Calculated properties

With DFT (PBEsol), we obtain for Hf2ZrWN4 (Pmm2) a bulk elastic modulus of 300 GPa.

With PET-OMat-S (machine-learned potential), we obtain for Al5P3BiSb (R3m) a bulk elastic modulus of 60 GPa.

Calculations on SrAlGaB2O7 (R3) with MACE-MPA-0 (machine-learned potential) yield a bulk elastic modulus of 88 GPa.

With PET-MAD-S 1.6 (machine-learned potential), we obtain for MoWS6 (C2/m) a bulk elastic modulus of 91 GPa.

With PET-MAD-S 1.6 (machine-learned potential), we obtain for Al6P2As3Sb (P3m1) a bulk elastic modulus of 69 GPa.

Calculations on Hf2CuSn (P4/mmm) with hybrid DFT (HSE06) yield a bulk elastic modulus of 116 GPa.

With PET-OMAD-S (machine-learned potential), we obtain for NbIr5Al4 (P4/mmm) a bulk elastic modulus of 234 GPa.

With MACE-MPA-0 (machine-learned potential), we obtain for LuNbO4 (Cmc2_1) a bulk elastic modulus of 113 GPa.

With DFT (PBEsol), we obtain for Cd2Zn4SeTe5 (P3m1) a bulk elastic modulus of 48 GPa.

With hybrid DFT (HSE06), we obtain for LuRhH6 (R-3m) a bulk elastic modulus of 86 GPa.

Calculations on MgCdZnO3 (P2_1/m) with DFT (PBEsol) yield a bulk elastic modulus of 156 GPa.

Calculations on Ca4MgZnO6 (C2/m) with hybrid DFT (HSE06) yield a bulk elastic modulus of 130 GPa.

With DFT (PBEsol), we obtain for VSiW (I4mm) a bulk elastic modulus of 240 GPa.

With DFT (PBEsol), we obtain for Au2AgSn2 (P-3m1) a bulk elastic modulus of 84 GPa.

Calculations on Y3PtNi2 (P4/mmm) with hybrid DFT (HSE06) yield a bulk elastic modulus of 94 GPa.

Calculations on Ta2Zr5 (I4/mmm) with DFT (PBEsol) yield a bulk elastic modulus of 109 GPa.

With SevenNet-l3i5+D3(BJ) (machine-learned potential), we obtain for Gd3CuO6 (P-1) a bulk elastic modulus of 130 GPa.

Calculations on AsS5F (P1) with rVV10 yield a bulk elastic modulus of 18 GPa.

Calculations on Fr2Rb2CuAg3Te4 (Cm) with PET-MAD-S 1.6 (machine-learned potential) yield a bulk elastic modulus of 25 GPa.

Calculations on Sc2GaAl2N5 (R3m) with DFT (PBEsol) yield a bulk elastic modulus of 231 GPa.

Calculations on Rb2Pt (Fm-3m) with MACE-MPA-0+D3(BJ) (machine-learned potential) yield a bulk elastic modulus of 11 GPa.

Calculations on Be2CdHgSe4 (I-4) with DFT (PBEsol) yield a bulk elastic modulus of 64 GPa.

Calculations on YSc2AlN4 (R3m) with DFT (PBEsol) yield a bulk elastic modulus of 206 GPa.

Calculations on ScTiPd4Al2 (P4/mmm) with hybrid DFT (HSE06) yield a bulk elastic modulus of 152 GPa.